Simulation summary

- a-HfO2 with a surface OH coverage of 6.7 per nm², reaction C2H6ClOSi* + H* → C2H7ClOSi at a full inhibitor layer of dichlorodimethylsilane (bound by SiMe2Cl2 + H* → SiC2H6Cl* + HCl; 3.3 per nm²), simulation cell cross-section 1.19 nm²: transition-state theory on optB88-vdW//r²SCAN+rVV10 (remark: r2SCAN+rVV10 missed its lab check on layers' densities and losses; one patch of a glass that a learned potential made) Arrhenius activation energy of desorption of the gaseous product (250 °C) 0.95 eV, log10 of the rate constant of desorption of the gaseous product in s⁻¹ (250 °C) 9.1